Simulation summary

PET-OMat-S (machine-learned potential) run on zirconium molybdenum chromium nitride (Zr₂Mo₅CrN₈) (space group P2/m), +3.6% biaxial strain in the (001) plane finished: total energy per atom referenced to zero strain = 33.60 meV/atom, direction-averaged in-plane stress σ_ip (positive for tension) = 13.38 GPa